With DFT (LDA), we obtain for Pb3S2Se (space group P3m1, No. 156) a theoretical direct band gap of 1.024 eV.
With rev-vdW-DF2, we obtain for PbSnO2 (space group P4mm) (+1.5% uniaxial strain along [110]) a V/N of 19.1 Å3/atom.
With DFT (LDA), we obtain for ZnCNi3 (space group Pm-3m) a V/N of 10.0 Å3/atom.
Calculations on a two-dimensional crystal of GeGaSbTe4 with WC yield a density of states N(E) averaged over approximately EF ± 0.2 eV of 0.391 states/eV per atom.